{"formula": "Ga0.9375Al0.0625N/Ga0.875In0.125N on GaN(0001)", "xc": "HSE06 with spin–orbit coupling", "electron barrier from the first layer into the second [eV]": -0.409, "calculated first layer's gap [eV]": 3.35, "calculated second layer's gap [eV]": 2.75}
{"formula": "F-43m AlAs(110) on Fd-3m Si(100), fit 2", "xc": "r2SCAN+rVV10 with HSE06 band edges", "valence offset (film less substrate) [eV]": -0.599, "conduction offset (film less substrate) [eV]": 0.265}
{"formula": "PbO(100) [Pbcm] on an YScO3(110) [Pnma] substrate", "xc": "r2SCAN+rVV10", "work of separation [J/m²]": 0.482, "shortest distance across [Å]": 2.44, "interface dipole [eV]": 0.269}
{"formula": "vertical SbI3/BiOBr heterostructure of monolayers", "xc": "HSE06 with r2SCAN's spin-orbit shift", "calculated lower sheet's gap [eV]": 3.08, "calculated upper sheet's gap [eV]": 2.42}
{"formula": "Pn-3m Ag2O(110) on Fm-3m NaBr(110), fit 2", "xc": "r2SCAN+rVV10", "work of separation [J/m²]": 0.689, "shortest distance across [Å]": 2.29, "interface dipole [eV]": 0.599}
{"formula": "vertical CdBr2/MoSe2 heterostructure of monolayers", "xc": "HSE06 with r2SCAN's spin-orbit shift", "calculated lower sheet's gap [eV]": 1.79, "calculated upper sheet's gap [eV]": 4.38}
{"formula": "Cs2TeCl6(100) [Fm-3m] on a HfZrO4(001) [P21] [ferroelectric hafnia (100)] substrate", "xc": "r2SCAN+rVV10", "work of separation [J/m²]": 0.342, "shortest distance across [Å]": 2.77, "interface dipole [eV]": -2.43}
{"formula": "yttrium scandium oxide (Y3ScO)", "sg": "No. 221", "xc": "DFT (r2SCAN)", "remark": "the crystal is unstable", "energy given off on taking up solid Mg [eV per Mg atom]": 0.42}
{"formula": "Ag(111)/Ti-terminated PbTiO3(100)", "xc": "r2SCAN+rVV10", "remark": "this method failed a lab check: a work of adhesion's change between two substrates", "work of separation [J/m²]": 0.810, "work of adhesion (at most twice the metal's surface energy) [J/m²]": 0.809, "contact angle [degrees]": 110}
{"formula": "Co(10-10)/single-layer ZrS2 junction", "xc": "r2SCAN+rVV10 with HSE06 band edges", "remark": "this method failed a lab check: a barrier's change between two contacts, against spectra", "electron barrier [eV]": 0.479, "hole barrier [eV]": 1.51}
{"formula": "AlN(10-10) [P63mc] on top of CaSe(100) [Fm-3m]", "xc": "r2SCAN+rVV10 with HSE06 band edges", "valence offset (film less substrate) [eV]": -0.979, "conduction offset (film less substrate) [eV]": 1.82}
{"formula": "Ta(110) [Im-3m] deposited on AlSb(100) [F-43m], coincidence cell 2", "xc": "r2SCAN+rVV10 with HSE06 band edges", "remark": "this method failed a lab check: a barrier's change between two metals on one substrate", "electron barrier [eV]": 0.854, "hole barrier [eV]": 0.701}
{"formula": "vertical GeH/PtSe2 heterostructure of monolayers", "xc": "HSE06 with r2SCAN's spin-orbit shift", "calculated lower sheet's gap [eV]": 1.74, "calculated upper sheet's gap [eV]": 1.95}
{"formula": "BaSrTi2O6(110) [I4mm] [perovskite (100)] on top of BaSnO3(100) [Pm-3m]", "xc": "r2SCAN+rVV10 with HSE06 band edges", "valence offset (film less substrate) [eV]": 0.494, "conduction offset (film less substrate) [eV]": 1.21}
{"formula": "Ga0.4375In0.5625As/AlSb0.75As0.25 on Ga0.4375In0.5625As(001)", "xc": "HSE06 with spin–orbit coupling", "hole barrier from the first layer into the second [eV]": -0.236, "calculated first layer's gap [eV]": 0.579, "calculated second layer's gap [eV]": 1.25}
{"formula": "Zn(0001)/single-layer MoSSe (S side down) junction", "xc": "r2SCAN+rVV10", "unrelaxed work of separation [J/m²]": 0.522, "spacing [Å]": 3.03, "work function of the contact [eV]": 4.19, "change of vacuum level on adding the sheet [eV]": -0.256}
{"formula": "Co2B(110) [I4/mcm] on an Au(110) [Fm-3m] substrate, coincidence cell 4", "xc": "r2SCAN+rVV10", "work of separation [J/m²]": 3.25, "shortest distance across [Å]": 2.52, "contact potential [eV]": -0.288}
{"formula": "Si2CN4(100) [Aea2] on a CdS(110) [F-43m] substrate", "xc": "r2SCAN+rVV10", "work of separation [J/m²]": 0.860, "shortest distance across [Å]": 2.16, "interface dipole [eV]": 0.493}
{"formula": "Ag2F(01-11) [P-3m1] on a CrB(010) [Cmcm] substrate", "xc": "r2SCAN+rVV10", "work of separation [J/m²]": 2.64, "shortest distance across [Å]": 1.95, "contact potential [eV]": 0.450}
{"formula": "Al2O3(0001) [R-3c] on top of SnO2(100) [P42/mnm]", "xc": "r2SCAN+rVV10 with HSE06 band edges", "valence offset (film less substrate) [eV]": 1.66, "conduction offset (film less substrate) [eV]": 7.00}
{"formula": "La2(CN2)3", "sg": "C2/c", "xc": "G0W0 with spin-orbit coupling", "calculated band gap [eV]": 5.04}
{"formula": "Fd-3m La2Hf2O7(110) on Pm-3m SrTiO3(110)", "xc": "r2SCAN+rVV10 with HSE06 band edges", "valence offset (film less substrate) [eV]": -0.160, "conduction offset (film less substrate) [eV]": 2.41}
{"formula": "TaGe2/Si(110) metal-semiconductor junction", "xc": "r2SCAN with HSE06 band edges", "electron barrier [eV]": 0.530, "hole barrier [eV]": 0.589}
{"formula": "β-AlGaO3/β-In0.25Al0.75GaO3 on β-AlGaO3(−201)", "xc": "a dielectric-dependent hybrid with spin–orbit coupling", "electron barrier from the first layer into the second [eV]": -0.382, "calculated first layer's gap [eV]": 6.33, "calculated second layer's gap [eV]": 5.64}